First-principles data

isolated slab with 6 metal-atom layers built from bulk P21/c Hf<sub>0.5</sub>Zr<sub>0.5</sub>O<sub>2</sub> in the (001) orientation, Hf and Zr in alternate planes, 2×1 cell, bare, doped with 2 N for O and 1 O vacancy per 53 Å² cell, dopants in the outermost cation layer at the face with the lower vacuum level before doping
functional: LDA on r2SCAN+rVV10 geometries
remark: not checked against measurements
reaction energy for N doping by NH<sub>3</sub> with H<sub>2</sub>O given off: 2.426 eV per N
doping-induced shift in the vacuum-level offset (high-E<sub>vac</sub> side minus low-E<sub>vac</sub> side, as assigned before doping): 0.54 eV

a free-standing (001) film of 6 cation layers cut from polar orthorhombic (Pca21) HfO2, polar axis c, 1×2 cell, with 2 × (OH⁻ added on the positive face and H⁺ added on the negative face), doped with 1 N for O and 1 F for O per 52 Å² cell, dopants in the outermost cation layer at the polarization's positive face
functional: one-shot HSE06 on r2SCAN+rVV10 orbitals and geometries
remark: not checked against measurements; includes a lasting rearrangement of the host
energy of solution of N from HF and NH<sub>3</sub>, releasing H<sub>2</sub>O: 0.121 eV per N

isolated slab with 6 metal-atom layers built from bulk P21/c ZrO<sub>2</sub> in the (-111) orientation, with 2 H2O taken up on each face, doped with 2 N for O and 1 O vacancy per 44 Å² cell, dopants in the second cation layer
functional: r2SCAN+rVV10
remark: not checked against measurements
reaction energy for N doping by NH<sub>3</sub> with H<sub>2</sub>O given off: 3.212 eV per N